DFT results

At the r²SCAN+rVV10 level, rearranged F-containing amorphous HfO2 after replacement of 1.7 O/nm² with 2 F each (1.20 nm² cell) (remark: a rebuilt layer, which a real surface needn't reach; from a provisional projection; one patch of a glass that a learned potential made) shows a ⟨ICOHP⟩ before modification (intact back bonds to F and O, surface Hf receiving 1 added F) of -4.60 eV and an avg. ICOHP of intact Hf–F/Hf–O back bonds, after modification, surface Hf with 1 added F of -4.14 eV.